Simulation summary

Compound	Space group	System	Method	Result
SrTlO2Br	P21/m	-	PBEsol	ε_s 8.6
palladium silicide (Pd2Si)	Fm-3m, No. 225	substitutional gallium impurity at the silicon site, 1 in 8	MGGAC	D(E) averaged from about 0.4 eV below to about 0.4 eV above E_F 0.425 states/eV per atom